r²SCAN+rVV10 gives Bi2TeO6(010) (Cmce) grown on BN(100) (F-43m), coincidence cell 2 a work of separation of 5.15 J/m², a shortest distance across of 1.52 Å and an interface dipole of -3.94 eV.
r²SCAN+rVV10 predicts that Cu(111) (Fm-3m) grown on NdGa2(10-11) (P6/mmm), coincidence cell 2 has a work of separation of 2.51 J/m², a shortest distance across of 2.38 Å and a contact potential of 1.05 eV.
r²SCAN+rVV10 predicts that I4/mmm In(101) on Ia-3 Lu2O3(110), fit 2 (remark: this method failed a lab check: work of separation) has a work of separation of 0.892 J/m².
r²SCAN+rVV10 predicts that NdCd(100) (Pm-3m) grown on BaO(100) (Fm-3m), coincidence cell 2 (remark: this method failed a lab check: work of separation) has a work of separation of 0.900 J/m².
r²SCAN+rVV10 gives Pnma Ca2SiO4(100) on R-3c AlF3(11-20) a work of separation of 2.04 J/m², a shortest distance across of 1.83 Å and an interface dipole of -4.24 eV.
r²SCAN+rVV10 predicts that P63/mmc Ru(0001) on P6/mmm YSi2(11-20) has a work of separation of 3.60 J/m², a shortest distance across of 2.38 Å and a contact potential of 1.36 eV.
r²SCAN+rVV10 predicts that NaF(100) (Fm-3m) grown on CdSe(11-20) (P6_3mc) has a work of separation of 0.231 J/m², a shortest distance across of 2.38 Å and an interface dipole of -1.06 eV.
r²SCAN+rVV10 predicts that I4/mmm TiH2(101) on P63mc AlN(11-20) (remark: this method failed a lab check: work of separation) has a work of separation of 1.58 J/m².
r²SCAN+rVV10 predicts that PtCoO2(0001) (R-3m) grown on ThN(111) (Fm-3m), coincidence cell 2 has a work of separation of 6.66 J/m², a shortest distance across of 2.61 Å and a contact potential of 1.76 eV.
r²SCAN+rVV10 gives NbGa3(101) (I4/mmm) grown on CaO(100) (Fm-3m), coincidence cell 2 (remark: this method failed a lab check: work of separation) a work of separation of 0.832 J/m².
r²SCAN+rVV10 predicts that Pd13Te3(111) (Fd-3m) grown on Cu(111) (Fm-3m) has a work of separation of 2.89 J/m², a shortest distance across of 2.42 Å and a contact potential of -0.276 eV.
r²SCAN+rVV10 predicts that TiW(100) (Fd-3m) [bcc (100)] grown on NiSi(001) (Pnma) has a work of separation of 4.55 J/m², a shortest distance across of 2.40 Å and a contact potential of -0.793 eV.
r²SCAN+rVV10 predicts that BaF2(111) (Fm-3m) grown on ZrO2(001) (P4_2/nmc), coincidence cell 3 has a work of separation of 1.07 J/m², a shortest distance across of 2.27 Å and an interface dipole of -2.25 eV.
r²SCAN+rVV10 predicts that SrSe(100) (Fm-3m) grown on HfS2(0001) (P-3m1) has a work of separation of 0.334 J/m², a shortest distance across of 3.45 Å and an interface dipole of -0.515 eV.
r²SCAN+rVV10 gives ZnO(11-20) (P6_3mc) grown on CaNb2O6(100) (Pbcn) a work of separation of 1.38 J/m², a shortest distance across of 2.02 Å and an interface dipole of 3.69 eV.
r²SCAN+rVV10 gives Al(100) (Fm-3m) grown on Gd2BiO2(001) (I4/mmm), coincidence cell 4 a work of separation of 2.39 J/m², a shortest distance across of 3.36 Å and a contact potential of 0.250 eV.
r²SCAN+rVV10 predicts that Fm-3m BaO(100) on Fm-3m RbI(100) has a work of separation of 0.238 J/m², a shortest distance across of 3.04 Å and an interface dipole of -0.0305 eV.
r²SCAN+rVV10 gives MoTe2(001) (P2_1/m) grown on CaSe(100) (Fm-3m) (remark: this method failed a lab check: work of separation) a work of separation of 0.310 J/m².
r²SCAN+rVV10 predicts that Ru(0001) (P6_3/mmc) grown on TiB2(0001) (P6/mmm) has a work of separation of 5.88 J/m², a shortest distance across of 2.45 Å and a contact potential of 0.354 eV.
r²SCAN+rVV10 predicts that Mg(0001) (P6_3/mmc) grown on TaB2(0001) (P6/mmm), coincidence cell 2 has a work of separation of 3.29 J/m², a shortest distance across of 3.02 Å and a contact potential of -1.03 eV.
r²SCAN+rVV10 predicts that RbF(100) (Fm-3m) grown on AlInP2(112) (P-4m2) [zincblende (110)], coincidence cell 3 has a work of separation of 0.342 J/m², a shortest distance across of 2.12 Å and an interface dipole of -1.65 eV.
r²SCAN+rVV10 predicts that Pt(111) (Fm-3m) grown on W5Si3(110) (I4/mcm) has a work of separation of 5.28 J/m², a shortest distance across of 2.43 Å and a contact potential of 1.15 eV.
r²SCAN+rVV10 gives In(001) (I4/mmm) grown on MgTa2O6(100) (P4_2/mnm) (remark: this method failed a lab check: work of separation) a work of separation of 0.357 J/m².
r²SCAN+rVV10 gives F-43m AlSb(110) on F-43m ZnTe(110) a work of separation of 1.18 J/m², a shortest distance across of 2.59 Å and an interface dipole of 0.109 eV.